We ran r2SCAN+rVV10 on the (100) surface of tetragonal SnAs (space group I4mm) (9.9 Å thin film) and found that its D(E) averaged from about 0.2 eV below to about 0.2 eV above EF is 0.583 states/eV per atom.

We ran LDA on Ni5CuAl4 (space group P4/mmm) (remark: doubtful) and found that its D(E) averaged from about 0.2 eV below to about 0.2 eV above EF is 0.482 states/eV per atom.

We ran r2SCAN+SOC on tetragonal Mg4IrCu (space group P4/mmm) and found that its D(E) averaged from about 0.2 eV below to about 0.2 eV above EF is 0.290 states/eV per atom.

We ran GGA-PBEsol on trigonal Pt2AuZn7 (space group P3m1) and found that its D(E) averaged from about 0.2 eV below to about 0.2 eV above EF is 0.295 states/eV per atom, its Hill-averaged shear modulus GH is 10.14 GPa, its Young's modulus (Voigt–Reuss–Hill average) is 29.59 GPa, its elastic stiffness coefficient c11 is 148.8 GPa, its elastic stiffness coefficient c12 is 129.8 GPa and its elastic stiffness coefficient c13 is 88.14 GPa.

We ran r²SCAN on the (10-10) surface of hexagonal Y3Pt2AgIn3 (space group P-62m) (6.7 Å thin film) and found that its D(E) averaged from about 0.2 eV below to about 0.2 eV above EF is 0.805 states/eV per atom.

When the (101) surface of tetragonal Ca5Ga (space group P4/mmm) (10.9 Å thin film) is calculated with SCAN+rVV10, the D(E) averaged from about 0.2 eV below to about 0.2 eV above EF is 1.010 states/eV per atom.

When hexagonal ScOsGe (space group P-62m) is calculated with HSEsol, the D(E) averaged from about 0.2 eV below to about 0.2 eV above EF is 0.136 states/eV per atom.

We ran GGA-PBEsol on the (10-11) surface of rhombohedral Y4SeS2 (space group R-3m) (16.6 Å thin film) and found that its D(E) averaged from about 0.2 eV below to about 0.2 eV above EF is 0.636 states/eV per atom.

We ran HSE on a thin (010)-oriented layer of Ti5TaCo6 (approximately 12 Å thick, {110} in cubic notation, with platinum replacing the outermost cobalt) and found that its D(E) averaged from about 0.2 eV below to about 0.2 eV above EF is 0.384 states/eV per atom, its spin polarization near the Fermi level is 52.57 % and its largest local spin magnetic moment μ_spin is 1.788 Bohr magnetons.

When the (001) surface of W2Cr (space group I4/mmm) (13.7 Å film) is calculated with HSE, the D(E) averaged from about 0.2 eV below to about 0.2 eV above EF is 0.625 states/eV per atom.

When trigonal BaCaCu2Si2 (space group P-3m1) is calculated with r²SCAN, the D(E) averaged from about 0.2 eV below to about 0.2 eV above EF is 0.654 states/eV per atom.

We ran rev-vdW-DF2 on the (100) surface of Ag2In3 (space group C2/m) (9.0 Å film) (remark: doubtful) and found that its D(E) averaged from about 0.2 eV below to about 0.2 eV above EF is 0.380 states/eV per atom.

When tetragonal SnGe2 (space group I4_1/amd) is calculated with GGA-PBEsol, the D(E) averaged from about 0.2 eV below to about 0.2 eV above EF is 0.085 states/eV per atom.

We ran LDA on the (110) surface of tetragonal Pt4Ni (space group I4/m) (8.6 Å thin film) and found that its D(E) averaged from about 0.2 eV below to about 0.2 eV above EF is 1.976 states/eV per atom, its spin polarization near the Fermi level is -14.74 % and its largest local spin magnetic moment μ_spin is 0.591 Bohr magnetons.

When the (11-20) surface of trigonal WMoCrC3 (space group P3m1) (8.5 Å thin film) is calculated with HSE, the D(E) averaged from about 0.2 eV below to about 0.2 eV above EF is 0.285 states/eV per atom.

When the (311) surface of cubic VIr3 (space group Pm-3m) (6.9 Å thin film) is calculated with r²SCAN, the D(E) averaged from about 0.2 eV below to about 0.2 eV above EF is 0.992 states/eV per atom.